[HSE06 hybrid DFT] diamond cubic silicon, sodium–zinc complex (Na_i–Zn_Si), spin-1/2 center with charge 0, near-Cs symmetry (remark: probably depends on the cell's size): net spin magnetization summed over all Na sites = 0.02 electrons, net spin magnetization summed over all Si sites = 0.89 electrons, net spin magnetization summed over all Zn sites = 0.10 electrons